wurtzite Al0.67Sc0.33N(0001) thin-film capacitor with its top and bottom Mo(110) electrodes shorted together, 8 cation planes thick, ordered alloy with zigzag chains of the rarer cation, bcc Mo strained to fit the film, single domain, with Ga in place of all the outermost cations at its top interface, polarized away from the top interface, at the interface that the polarization points toward by r2SCAN+rVV10 (remark: not checked against measurements; an interface reacted) -> areal density of contacts between scandium in the film and molybdenum in the electrode 18.1 per nm², min. contact length (film Sc to electrode Mo) 2.77 Å, average contact length d_avg from scandium in the film to molybdenum in the electrode 3.49 Å